formula; symmetry; case; method; remark; result
Ti7WSn2C4P2; Aem2; far pair; r2SCAN; -; "density of states N(E) averaged over approximately EF ± 0.4 eV 0.414 states/eV per atom; binding energy Eb of the defect pair (negative for attraction) 0.205 eV"
Ta2TiO6; P42/mnm; -; PBEsol; doubtful; lowest optical-branch frequency at the BZ center (negative for an imaginary mode) 62.87 cm⁻¹
Ga4N2PAs; Amm2; silicon-on-arsenic substitution, 1 in 6; PET-MAD-S 1.6 (machine-learned potential); -; ΔE_sub 1.14 eV
SnBiAs3S7; Cm; -; PET-MAD-S 1.6 (machine-learned potential); -; E_f -0.20 eV/atom
Cu2O; Cmcm; (100) surface, 7.4 Å film; HSE06; -; E_surf 0.39 J m⁻²
HfZr4MoN6; P3m1; tantalum-on-zirconium substitution (site 1 of 4), 1 in 16; HISS; -; density of states N(E) averaged over approximately EF ± 0.4 eV 0.224 states/eV per atom
Ru2Al3; I4/mmm; iron-on-aluminum substitution (next to 6 Al and 8 Ru), 1 in 15; r²SCAN+rVV10; doubtful: it includes the strain energy of another functional's geometry; ΔE_sub 1.48 eV
CoOsF6(11-20); R-3; 5.2 Å film; HISS; -; ionization potential (IP) 9.34 eV
PbC2N2S2; C2/c; neutral interstitial nitrogen, 28-atom cell, from the pure elements; SevenNet-l3i5 (machine-learned potential); -; defect formation energy 1.43 eV
cubic zinc nitride; -; cobalt-on-zinc substitution, 1 in 24; LDA; -; "total magnetic moment per cell 3.074 Bohr magnetons; maximum atom-resolved spin moment 2.266 Bohr magnetons"
ZnAlSbTe; R3m; -; TM; doubtful: it includes the strain energy of another functional's geometry; E_f -0.18 eV/atom
BaSn2O3; Pnna; neutral Ba vacancy, 24-atom cell; r2SCAN; -; "calculated width of the largest electronic gap close to EF 1.351 eV; calculated energy separation between the highest filled and lowest empty states 0.000 eV"